crystal & symmetry & method & result \\
\hline
Nb2Rh9Ga & No. 123 & r2SCAN meta-GGA & avg. Bader charge (Nb) 1.51 e; avg. Bader charge (Rh) -0.41 e; avg. Bader charge (Ga) 0.65 e \\
γ-sodium tetraborate & - & r2SCAN meta-GGA & avg. Bader charge (Na) 0.90 e; avg. Bader charge (B) 2.43 e; avg. Bader charge (O) -1.65 e \\
Tl2PdBr2Cl2 & No. 65 & r2SCAN+rVV10 & avg. Bader charge (Tl) 0.73 e; avg. Bader charge (Pd) 0.55 e; avg. Bader charge (Br) -0.45 e; avg. Bader charge (Cl) -0.55 e \\
CaY2Al & No. 71 & r2SCAN meta-GGA & avg. Bader charge (Ca) 1.26 e; avg. Bader charge (Y) 0.41 e; avg. Bader charge (Al) -2.08 e \\
K5Pr4Si4O16F & No. 82 & r2SCAN meta-GGA & avg. Bader charge (K) 0.84 e; avg. Bader charge (Pr) 2.29 e; avg. Bader charge (Si) 3.29 e; avg. Bader charge (O) -1.60 e; avg. Bader charge (F) -0.86 e \\
Pd5AgGa3 & No. 193 & r2SCAN meta-GGA & avg. Bader charge (Pd) -0.37 e; avg. Bader charge (Ag) 0.03 e; avg. Bader charge (Ga) 0.61 e \\
BaNi6As2 & No. 123 & r2SCAN meta-GGA & avg. Bader charge (Ba) 1.32 e; avg. Bader charge (Ni) 0.01 e; avg. Bader charge (As) -0.70 e \\
Ti6AlGe & No. 187 & r2SCAN meta-GGA & avg. Bader charge (Ti) 0.54 e; avg. Bader charge (Al) -1.35 e; avg. Bader charge (Ge) -1.87 e \\
K2(PF6)F2 & No. 12 & r2SCAN meta-GGA & avg. Bader charge (K) 0.92 e; avg. Bader charge (P) 4.00 e; avg. Bader charge (F) -0.73 e \\
ZrGaSb & Fdd2 & r2SCAN meta-GGA & avg. Bader charge (Zr) 1.29 e; avg. Bader charge (Ga) -0.44 e; avg. Bader charge (Sb) -0.85 e \\
Ni7Pt5 & No. 12 & r2SCAN meta-GGA & avg. Bader charge (Ni) 0.32 e; avg. Bader charge (Pt) -0.45 e \\
AgCr(SeO3)2 & No. 33 & r2SCAN+U & avg. Bader charge (Ag) 0.72 e; avg. Bader charge (Cr) 1.93 e; avg. Bader charge (Se) 2.06 e; avg. Bader charge (O) -1.13 e \\
Sr2Ni5Cu5 & No. 47 & r2SCAN meta-GGA & avg. Bader charge (Sr) 1.32 e; avg. Bader charge (Ni) -0.31 e; avg. Bader charge (Cu) -0.22 e \\
Fe14RuIr & No. 65 & r2SCAN meta-GGA & avg. Bader charge (Fe) 0.13 e; avg. Bader charge (Ru) -0.60 e; avg. Bader charge (Ir) -1.18 e \\
In2HfF11 & No. 72 & r2SCAN meta-GGA & avg. Bader charge (In) 2.28 e; avg. Bader charge (Hf) 2.98 e; avg. Bader charge (F) -0.69 e \\
Ca2AuZn2As3 & No. 194 & r2SCAN meta-GGA & avg. Bader charge (Ca) 1.46 e; avg. Bader charge (Au) -0.77 e; avg. Bader charge (Zn) 0.56 e; avg. Bader charge (As) -1.09 e \\